Computed values

DD-RSH-CAM predicts that the Cu interstitial (Cuᵢ) in Si has a (+/0) defect level above the top of the valence band of 1.06 eV and a donor ionization energy (+/0) of 0.03 eV. In the lab, Si (Fd-3m) shows a defect level below the conduction band of 0.15 eV (for Cu, donor, interstitial Cu).
HSE06 gives the H interstitial (Hᵢ) in cubic Zn₈TeSe₇ [F4̄3m] a (+/-) defect level above the top of the valence band of 1.43 eV and a (+/-) defect level below the bottom of the conduction band of 0.65 eV.
HSE06 predicts that interstitial Te (Teᵢ) in tetradymite-type Bi₂TeSe₂ (remark: further charges may be stable) has a (4+/0) defect level above the top of the valence band of 0.64 eV and a (4+/0) defect level below the bottom of the conduction band of 0.55 eV.
HSE06 gives a Li dopant on a Zn site (Li(Zn)) in orthorhombic CsTmZnTe₃ [Cmcm] (remark: 4f levels left out) an acceptor ionization energy (0/-) of 0.05 eV and a (0/-) defect level below the bottom of the conduction band of 2.04 eV.